| compound | symmetry | method | ΔE_mix vs. R-3m InGaP2 and R-3m InGaAs2 [meV/atom] |
|---|---|---|---|
| rhombohedral Ga2In2As3P | R3m | HSE | 0.917 |